DFT results

* ZrSeTe (space group P21/m), sheet, 1 layer: MACE-MPA-0 (machine-learned potential) (remark: doubtful: it includes the strain energy of another functional's geometry) ΔE$_{f}$ -1.13 eV per atom
* trigonal Mg$_{3}$Cd$_{3}$S$_{2}$Se$_{4}$ (space group P3m1, #156): LDA computed largest energy gap near the Fermi level 0.927 eV, computed occupied-unoccupied gap 0.927 eV
* Y2ZrSb3 (space group I4/mmm): r²SCAN mean atomic volume 28.0 Å^3/atom
* monoclinic InAl$_{2}$B$_{3}$N$_{6}$ (space group Cm, #8), neutral interstitial boron (B$_{\mathrm{i}}$), 36-atom supercell, referenced to the pure elements: WC (remark: doubtful: it includes the strain energy of another functional's geometry) E$_{form}$ 1.65 eV
* (11$\bar{2}$0) rhombohedral ruthenium thallium fluoride RuTlF$_{6}$ surface (space group R$\bar{3}$m, #166), 7.7 Å slab: PBEsol E$_{vac}$ − E$_{VBM}$ 7.75 eV
* monoclinic InSbS (space group C2/m, #12), two-dimensional structure, 4-layer-thick film: PET-OMat-S+D3(BJ) (machine-learned potential) cleaving energy 0.38 J m⁻²
* tetragonal BaLaNiRuO$_{6}$ (space group I$\bar{4}$, #82), ruthenium-site iron (Fe$_{\mathrm{Ru}}$), 1 of 4 replaced: r²SCAN net spin magnetic moment per cell 20 μB, largest atomic spin magnetic moment 2.837 μB
* tetragonal TiNi$_{2}$Al$_{5}$ intermetallic (space group I4/mmm, #139): PBEsol (remark: without LO-TO splitting) top zone-centre optical mode 369 1/cm
* tetragonal Ti$_{4}$CrGa$_{3}$ intermetallic (space group I4/mmm, #139), (100)-oriented surface, 4.3 Å slab: PBEsol E$_{vac}$ − E$_{F}$ 4.26 eV
* FeCu2Co2Pt4 (space group Cm): MACE-MPA-0 (machine-learned potential) bulk elastic modulus 199 GPa
* orthorhombic ordered In$_{0.875}$Al$_{0.125}$As (space group Pmm2, #25), neutral aluminum-on-indium antisite defect (Al$_{\mathrm{In}}$) (site 2 of 5), 32-atom supercell: HSE06 computed largest energy gap near the Fermi level 0.670 eV, computed occupied-unoccupied gap 0.670 eV
* trigonal SnPb$_{2}$P$_{2}$Se$_{6}$ (space group P3, #143): PBEsol (remark: doubtful: the gap is so narrow that the bands may be inverted) directionally averaged hole effective mass (harmonic mean) 0.239 m_0
* rhombohedral SrNiCu$_{2}$ intermetallic (space group R$\bar{3}$m, #166), (10$\bar{1}$0)-oriented surface, 5.9 Å slab: r²SCAN E$_{vac}$ − E$_{F}$ 3.44 eV
* Co5Pd3 (space group R3m), (11-20) surface, 5.2 Å film: PBEsol E$_{vac}$ − E$_{F}$ 4.63 eV
* (110) tetragonal Hf$_{2}$NbCN$_{2}$ surface (space group I4mm, #107), 9.0 Å slab: rMS-RPBEl E$_{vac}$ − E$_{F}$ 2.46 eV
* chalcopyrite ZnSnAs2 (space group I-42d), Au substituting for Sn, 10% Au: MS1 (remark: doubtful: the moment doesn't fit the electron count, so bands are partly filled on this k-mesh) computed occupied-unoccupied gap 0.000 eV